DFT results

Compound & Space group & lab value & Theory & Remark & Result \\
\hline
HfBaP2O8 & No. 164 & - & PBEsol & - & polycrystalline shear modulus in the Voigt-Reuss-Hill approximation 42.42 GPa; aggregate Young's modulus Y (VRH) 106.1 GPa; C11 169.7 GPa; C12 77.71 GPa; C13 30.68 GPa \\
WTaSi2C4 & No. 156 & - & PET-OMAD-S (machine-learned potential) & - & polycrystalline shear modulus in the Voigt-Reuss-Hill approximation 69.19 GPa; aggregate Young's modulus Y (VRH) 187.7 GPa; C11 337.3 GPa; C12 125.8 GPa; C13 156.7 GPa; C33 426.3 GPa \\
V3Mo5 & P4/mmm & - & SevenNet-0 (machine-learned potential) & - & polycrystalline shear modulus in the Voigt-Reuss-Hill approximation 14.59 GPa; aggregate Young's modulus Y (VRH) 42.88 GPa; C11 313.8 GPa; C12 197.0 GPa; C13 200.0 GPa; C33 310.8 GPa \\
Hf2Ti2Al3 & P6/mmm & - & PET-OMat-S (machine-learned potential) & - & polycrystalline shear modulus in the Voigt-Reuss-Hill approximation 74.18 GPa; aggregate Young's modulus Y (VRH) 181.8 GPa; C11 204.0 GPa; C12 57.76 GPa; C13 66.16 GPa; C33 205.6 GPa \\
InCoO4 & No. 14 & - & SevenNet-l3i5 (machine-learned potential) & - & polycrystalline shear modulus in the Voigt-Reuss-Hill approximation 41.92 GPa; aggregate Young's modulus Y (VRH) 109.5 GPa; polycrystalline Poisson's ratio ν (Hill average) 0.307; polycrystalline P-wave velocity 5.133 km/s; speed of sound (shear waves, polycrystal) 2.711 km/s; Debye temperature derived from elastic moduli 399.3 K \\
ZnCd2F6 & No. 164 & - & PBEsol & - & polycrystalline shear modulus in the Voigt-Reuss-Hill approximation 23.98 GPa; aggregate Young's modulus Y (VRH) 67.08 GPa; C11 126.7 GPa; C12 90.40 GPa; C13 96.82 GPa \\
PbSi5 & No. 12 & - & MACE-MPA-0 (machine-learned potential) & - & polycrystalline shear modulus in the Voigt-Reuss-Hill approximation 28.79 GPa; aggregate Young's modulus Y (VRH) 75.80 GPa; polycrystalline Poisson's ratio ν (Hill average) 0.317; polycrystalline P-wave velocity 5.100 km/s; speed of sound (shear waves, polycrystal) 2.642 km/s; Debye temperature derived from elastic moduli 308.1 K \\
HgPb6Se7 & No. 139 & - & SevenNet-0 (machine-learned potential) & - & polycrystalline shear modulus in the Voigt-Reuss-Hill approximation 18.92 GPa; aggregate Young's modulus Y (VRH) 48.83 GPa; C11 61.30 GPa; C12 39.98 GPa; C13 13.67 GPa; C33 92.06 GPa \\
PtTa & No. 129 & - & EAM (force field) & doubtful: it relaxed to a cell whose proportions differ from the given one's by over 8% & polycrystalline shear modulus in the Voigt-Reuss-Hill approximation 44.74 GPa; aggregate Young's modulus Y (VRH) 124.5 GPa; C11 215.2 GPa; C12 175.2 GPa; C13 180.3 GPa; C33 219.7 GPa \\
CoFe3Ce2P4 & No. 21 & - & MACE-MPA-0 (machine-learned potential) & - & polycrystalline shear modulus in the Voigt-Reuss-Hill approximation 75.04 GPa; aggregate Young's modulus Y (VRH) 188.9 GPa; ω_max(Γ) of the simulation cell 381.2 cm-1; polycrystalline Poisson's ratio ν (Hill average) 0.259; polycrystalline P-wave velocity 5.678 km/s; speed of sound (shear waves, polycrystal) 3.238 km/s \\
ScInCu2O4 & No. 10 & - & PBEsol & - & polycrystalline shear modulus in the Voigt-Reuss-Hill approximation 38.80 GPa; aggregate Young's modulus Y (VRH) 106.5 GPa; polycrystalline Poisson's ratio ν (Hill average) 0.373; polycrystalline P-wave velocity 5.885 km/s; speed of sound (shear waves, polycrystal) 2.651 km/s \\
Pt2ZrS5Se & No. 156 & - & rVV10 & - & polycrystalline shear modulus in the Voigt-Reuss-Hill approximation 29.74 GPa; aggregate Young's modulus Y (VRH) 73.70 GPa; C11 156.5 GPa; C12 42.95 GPa; C13 20.95 GPa; C33 39.60 GPa \\
Ba2AuAs & R-3m & - & PET-MAD-S 1.6+D3(BJ) (machine-learned potential) & - & polycrystalline shear modulus in the Voigt-Reuss-Hill approximation 17.90 GPa; aggregate Young's modulus Y (VRH) 44.71 GPa; C11 57.26 GPa; C12 17.25 GPa; C13 20.65 GPa; C33 38.70 GPa \\
Cu8Co & No. 139 & - & PET-OMat-S (machine-learned potential) & - & polycrystalline shear modulus in the Voigt-Reuss-Hill approximation 52.86 GPa; aggregate Young's modulus Y (VRH) 141.6 GPa; C11 235.1 GPa; C12 76.18 GPa; C13 129.2 GPa; C33 183.1 GPa \\
SnCu2BeSe3S & No. 1 & - & SevenNet-0 (machine-learned potential) & - & polycrystalline shear modulus in the Voigt-Reuss-Hill approximation 20.69 GPa; aggregate Young's modulus Y (VRH) 55.98 GPa; ω_max(Γ) of the simulation cell 496.9 cm-1; energy relative to the composition-weighted average of BeCu2SnSe4 and BeCu2SnS4 in their I-4 forms 4.857 meV per atom; polycrystalline Poisson's ratio ν (Hill average) 0.353; polycrystalline P-wave velocity 4.210 km/s \\
RbHgInF6 & P312 & - & PBEsol & - & polycrystalline shear modulus in the Voigt-Reuss-Hill approximation 9.12 GPa; aggregate Young's modulus Y (VRH) 24.50 GPa; C11 54.68 GPa; C12 37.57 GPa; C13 17.23 GPa \\
BaSbAsO6 & No. 149 & - & LDA & - & polycrystalline shear modulus in the Voigt-Reuss-Hill approximation 49.63 GPa; aggregate Young's modulus Y (VRH) 129.8 GPa; C11 236.7 GPa; C12 110.3 GPa; C13 61.17 GPa \\
Ni2Fe2PdCr & No. 44 & - & PET-OMat-S (machine-learned potential) & not the ground state & polycrystalline shear modulus in the Voigt-Reuss-Hill approximation 81.06 GPa; aggregate Young's modulus Y (VRH) 203.2 GPa; ω_max(Γ) of the simulation cell 396.7 cm-1; polycrystalline Poisson's ratio ν (Hill average) 0.254; polycrystalline P-wave velocity 5.332 km/s; speed of sound (shear waves, polycrystal) 3.063 km/s \\
Mg5CdS5Se & No. 156 & - & PET-OMAD-S (machine-learned potential) & - & polycrystalline shear modulus in the Voigt-Reuss-Hill approximation 15.51 GPa; aggregate Young's modulus Y (VRH) 42.52 GPa; C11 77.81 GPa; C12 47.33 GPa; C13 39.45 GPa; C33 84.11 GPa \\
GaB3N3As & P3m1 & - & HSE12s & - & polycrystalline shear modulus in the Voigt-Reuss-Hill approximation 142.9 GPa; aggregate Young's modulus Y (VRH) 356.9 GPa; C11 400.6 GPa; C12 170.0 GPa; C13 85.26 GPa; C33 672.3 GPa \\
TaMo5 & P-3m1 & - & PET-OMat-S (machine-learned potential) & - & polycrystalline shear modulus in the Voigt-Reuss-Hill approximation 101.8 GPa; aggregate Young's modulus Y (VRH) 267.7 GPa; C11 369.1 GPa; C12 169.0 GPa; C13 183.3 GPa; C33 357.4 GPa \\
ordered Mg0.5Hg0.5PbTe2 & No. 6 & - & PET-OMat-S (machine-learned potential) & - & polycrystalline shear modulus in the Voigt-Reuss-Hill approximation 7.33 GPa; aggregate Young's modulus Y (VRH) 19.93 GPa; polycrystalline Poisson's ratio ν (Hill average) 0.360; polycrystalline P-wave velocity 2.292 km/s; speed of sound (shear waves, polycrystal) 1.073 km/s; Debye temperature derived from elastic moduli 107.4 K \\
Zn6CuHf & No. 123 & - & SevenNet-0 (machine-learned potential) & doubtful: it relaxed to a cell whose proportions differ from the given one's by over 8% & polycrystalline shear modulus in the Voigt-Reuss-Hill approximation 19.53 GPa; aggregate Young's modulus Y (VRH) 55.22 GPa; C11 134.1 GPa; C12 102.6 GPa; C13 93.89 GPa; C33 119.9 GPa \\
elemental silicon-III & - & Si (Fd-3m): shear modulus = 64.1 GPa, Poisson's ratio = 0.27 (single crystal, in (100) plane); Si (phase not stated): Young's modulus = 160 GPa (membrane material) & r2SCAN & - & polycrystalline shear modulus in the Voigt-Reuss-Hill approximation 77.27 GPa; aggregate Young's modulus Y (VRH) 181.5 GPa; C11 199.8 GPa; C12 39.50 GPa; C44 75.40 GPa; polycrystalline Poisson's ratio ν (Hill average) 0.174 \\
In2MgSr3 & No. 123 & - & PET-OMat-S (machine-learned potential) & - & polycrystalline shear modulus in the Voigt-Reuss-Hill approximation 17.81 GPa; aggregate Young's modulus Y (VRH) 43.45 GPa; C11 41.91 GPa; C12 17.62 GPa; C13 18.62 GPa; C33 39.26 GPa \\
PdCu2Ag & P4/mmm & - & PET-OMAD-S (machine-learned potential) & - & polycrystalline shear modulus in the Voigt-Reuss-Hill approximation 48.60 GPa; aggregate Young's modulus Y (VRH) 131.6 GPa; C11 203.1 GPa; C12 115.5 GPa; C13 137.3 GPa; C33 162.1 GPa \\
monoclinic barium carbonate & No. 11 & - & PBEsol & - & polycrystalline shear modulus in the Voigt-Reuss-Hill approximation 21.65 GPa; aggregate Young's modulus Y (VRH) 57.10 GPa; polycrystalline Poisson's ratio ν (Hill average) 0.319; polycrystalline P-wave velocity 4.364 km/s; speed of sound (shear waves, polycrystal) 2.251 km/s \\
SrSiAs2 & No. 122 & - & PET-OMat-S (machine-learned potential) & - & polycrystalline shear modulus in the Voigt-Reuss-Hill approximation 16.63 GPa; aggregate Young's modulus Y (VRH) 44.21 GPa; C11 105.7 GPa; C12 40.21 GPa; C13 29.37 GPa; C33 37.88 GPa \\
ScZrSnN & P-6m2 & - & SevenNet-0 (machine-learned potential) & - & polycrystalline shear modulus in the Voigt-Reuss-Hill approximation 40.69 GPa; aggregate Young's modulus Y (VRH) 110.9 GPa; C11 195.7 GPa; C12 109.6 GPa; C13 111.8 GPa; C33 161.6 GPa \\
CuCaPN & No. 129 & - & MACE-MPA-0 (machine-learned potential) & - & polycrystalline shear modulus in the Voigt-Reuss-Hill approximation 51.32 GPa; aggregate Young's modulus Y (VRH) 130.8 GPa; C11 153.8 GPa; C12 40.41 GPa; C13 77.56 GPa; C33 193.1 GPa \\
ordered AlAs0.25Sb0.75 & No. 25 & - & PET-OMat-S (machine-learned potential) & - & polycrystalline shear modulus in the Voigt-Reuss-Hill approximation 30.23 GPa; aggregate Young's modulus Y (VRH) 76.05 GPa; polycrystalline Poisson's ratio ν (Hill average) 0.258; empirically predicted hardness H_V 4.564 GPa; polycrystalline P-wave velocity 4.811 km/s; speed of sound (shear waves, polycrystal) 2.748 km/s \\
ScHf3Zr2 & P-62m & - & MACE-MPA-0 (machine-learned potential) & - & polycrystalline shear modulus in the Voigt-Reuss-Hill approximation 51.03 GPa; aggregate Young's modulus Y (VRH) 130.7 GPa; C11 161.9 GPa; C12 62.68 GPa; C13 65.11 GPa; C33 187.0 GPa \\